{"formula": "anatase TiO2", "sg": "I41/amd", "case": "Cu on Ti's site, charge 0, spin 3/2, about C2v symmetry, nucleus: Ti with 6 O at 1.81 to 2.10 Å, 3.15 Å from the atom with the most spin, mean of 2 alike", "xc": "PBEsol on HSE06 geometries", "remark": "not checked against measurements; a lower, rearranged state exists", "⁴⁷Ti quadrupolar coupling constant [MHz]": 15.6}